{"formula": "ScPd5Sn", "sg": "P4/mmm", "case": "119Sn Mössbauer spectrum", "xc": "r²SCAN", "isomer shift against CaSnO3 or SnO2 (Sn) [mm/s]": 1.66, "quadrupole splitting (Sn) [mm/s]": 0.43, "field gradient Vzz (Sn) [×10²¹ V/m²]": -5.25, "field gradient's asymmetry (Sn)": 0.00}
{"formula": "La1 Pt3 Sn1", "sg": "I4mm, no. 107", "case": "Mössbauer signal from 119Sn nuclei", "xc": "r²SCAN", "isomer shift against CaSnO3 or SnO2 (Sn) [mm/s]": 1.61, "quadrupole splitting (Sn) [mm/s]": 0.99, "field gradient Vzz (Sn) [×10²¹ V/m²]": -11.9, "field gradient's asymmetry (Sn)": 0.00}
{"formula": "In1 Mg1 Sn1 Y1", "sg": "Pmmm, no. 47", "case": "Mössbauer signal from 119Sn nuclei", "xc": "r²SCAN", "isomer shift against CaSnO3 or SnO2 (Sn) [mm/s]": 2.05, "quadrupole splitting (Sn) [mm/s]": -1.60, "field gradient Vzz (Sn) [×10²¹ V/m²]": 18.2, "field gradient's asymmetry (Sn)": 0.60}
{"formula": "Mg2Ru2SnGe", "sg": "P4mm", "case": "119Sn Mössbauer spectrum", "xc": "r²SCAN", "isomer shift against CaSnO3 or SnO2 (Sn) [mm/s]": 1.67, "quadrupole splitting (Sn) [mm/s]": 0.71, "field gradient Vzz (Sn) [×10²¹ V/m²]": -8.58, "field gradient's asymmetry (Sn)": 0.00}
{"formula": "Al2 Si1 Sn1 Sr3", "sg": "Imm2, no. 44", "case": "Mössbauer signal from 119Sn nuclei", "xc": "r²SCAN", "isomer shift against CaSnO3 or SnO2 (Sn) [mm/s]": 1.81, "quadrupole splitting (Sn) [mm/s]": 0.29, "field gradient Vzz (Sn) [×10²¹ V/m²]": -3.40, "field gradient's asymmetry (Sn)": 0.41}
{"formula": "La5 Sn1", "sg": "Cmmm, no. 65", "case": "Mössbauer signal from 119Sn nuclei", "xc": "r²SCAN", "isomer shift against CaSnO3 or SnO2 (Sn) [mm/s]": 1.80, "quadrupole splitting (Sn) [mm/s]": -0.53, "field gradient Vzz (Sn) [×10²¹ V/m²]": 6.17, "field gradient's asymmetry (Sn)": 0.48}
{"formula": "Hf2AlSn", "sg": "P21/m", "case": "119Sn Mössbauer spectrum", "xc": "r²SCAN", "isomer shift against CaSnO3 or SnO2 (Sn) [mm/s]": 1.62, "quadrupole splitting (Sn) [mm/s]": 0.18, "field gradient Vzz (Sn) [×10²¹ V/m²]": -2.12, "field gradient's asymmetry (Sn)": 0.03}
{"formula": "ordered PdSn0.5Ge0.5", "sg": "Pmc21, no. 26", "case": "Mössbauer signal from 119Sn nuclei", "xc": "r²SCAN", "isomer shift against CaSnO3 or SnO2 (Sn) [mm/s]": 1.90, "quadrupole splitting (Sn) [mm/s]": 0.73, "field gradient Vzz (Sn) [×10²¹ V/m²]": -8.61, "field gradient's asymmetry (Sn)": 0.34}
{"formula": "Se4 Sn1 Ti1", "sg": "C2/m, no. 12", "case": "Mössbauer signal from 119Sn nuclei", "xc": "r²SCAN+rVV10", "isomer shift against CaSnO3 or SnO2 (Sn) [mm/s]": 1.52, "quadrupole splitting (Sn) [mm/s]": -0.42, "field gradient Vzz (Sn) [×10²¹ V/m²]": 4.99, "field gradient's asymmetry (Sn)": 0.33}
{"formula": "ScAu2Sn", "sg": "Cmcm", "case": "119Sn Mössbauer spectrum", "xc": "r²SCAN", "isomer shift against CaSnO3 or SnO2 (Sn) [mm/s]": 2.02, "quadrupole splitting (Sn) [mm/s]": 1.00, "field gradient Vzz (Sn) [×10²¹ V/m²]": -11.2, "field gradient's asymmetry (Sn)": 0.68}
{"formula": "Nb6 Sn1 Ta1", "sg": "Pm-3, no. 200", "case": "Mössbauer signal from 119Sn nuclei", "xc": "r²SCAN", "isomer shift against CaSnO3 or SnO2 (Sn) [mm/s]": 1.45, "quadrupole splitting (Sn) [mm/s]": 0.00}
{"formula": "RhPtSn", "sg": "P63/mmc", "case": "119Sn Mössbauer spectrum", "xc": "r²SCAN", "isomer shift against CaSnO3 or SnO2 (Sn) [mm/s]": 1.40, "quadrupole splitting (Sn) [mm/s]": -1.06, "field gradient Vzz (Sn) [×10²¹ V/m²]": 12.7, "field gradient's asymmetry (Sn)": 0.00}
{"formula": "In4 Rh5 Sn1", "sg": "P4/mmm, no. 123", "case": "Mössbauer signal from 119Sn nuclei", "xc": "r²SCAN", "isomer shift against CaSnO3 or SnO2 (Sn) [mm/s]": 1.41, "quadrupole splitting (Sn) [mm/s]": 0.52, "field gradient Vzz (Sn) [×10²¹ V/m²]": -6.31, "field gradient's asymmetry (Sn)": 0.00}
{"formula": "Cl7 Cs1 Sn2 Tl2", "sg": "Imm2, no. 44", "case": "Mössbauer signal from 119Sn nuclei", "xc": "r²SCAN+rVV10", "isomer shift against CaSnO3 or SnO2 (Sn) [mm/s]": 3.77, "quadrupole splitting (Sn) [mm/s]": 0.99, "field gradient Vzz (Sn) [×10²¹ V/m²]": -11.9, "field gradient's asymmetry (Sn)": 0.23}
{"formula": "Sb1 Sn2 Te1", "sg": "I41/amd, no. 141", "case": "Mössbauer signal from 119Sn nuclei", "xc": "r²SCAN+rVV10", "isomer shift against CaSnO3 or SnO2 (Sn) [mm/s]": 2.91, "quadrupole splitting (Sn) [mm/s]": 0.73, "field gradient Vzz (Sn) [×10²¹ V/m²]": -8.03, "field gradient's asymmetry (Sn)": 0.77}
{"formula": "Mn2 Na2 S6 Sn1", "sg": "C2/m, no. 12", "case": "Mössbauer signal from 119Sn nuclei", "xc": "r²SCAN", "isomer shift against CaSnO3 or SnO2 (Sn) [mm/s]": 1.14, "quadrupole splitting (Sn) [mm/s]": -0.87, "field gradient Vzz (Sn) [×10²¹ V/m²]": 10.4, "field gradient's asymmetry (Sn)": 0.20}